Calculated properties

At the r2SCAN meta-GGA level, the point defect W(Ta) in LiNbO3-type lithium tantalate shows a Bader charge of the W atom in charge state +1 of 3.18 e, a Bader charge of the W atom in charge state 0 of 2.89 e, a Bader charge of the W atom in charge state -1 of 2.59 e and a Bader charge of the W atom in charge state -2 of 2.33 e.
According to r2SCAN meta-GGA, the point defect W(Al) in aluminum arsenide (remark: this charge state isn't settled) has a Bader charge of the W atom in charge state 0 of 0.89 e and a Bader charge of the W atom in charge state -1 of 0.74 e.